Q: What does PBE give for ordered Mg₀.₅Zn₀.₅S₀.₇₅Se₀.₂₅ (Amm2, No. 38)?
A: The longest S–X distance (X = first-shell neighbor) is 2.479 Å.

Q: What does PBE give for Rb₅AgSe₃ (P6̄2m, No. 189) (remark: without LO-TO splitting)?
A: The highest phonon wavenumber at q = 0 (without LO–TO splitting) is 146 cm^-1.